Computed values

We ran r2SCAN+rVV10 on Mo3N2 [Immm] and found that its heat of formation is -0.43 eV per atom.

When the (211) face of L12 GeNi3 [Pm-3m] (no spin) is calculated with DFT-PBEsol, the γ_surf is 2.30 J/m².

We ran r2SCAN, against HSE06's band edges on an interstitial C atom (C_i) in La2O5Sr2 [Cmce] and found that its E_C − E_D is 2.03 eV, its acceptor ionization energy ΔE_A from the valence band edge is 3.29 eV and its energy separation between the deepest defect level and the nearest band edge is 2.03 eV.

We ran DFT-r2SCAN on a neutral missing La atom (VLa) in Ga3La3Pt8 [C2/m] (La-rich) and found that its formation energy is 4.81 eV.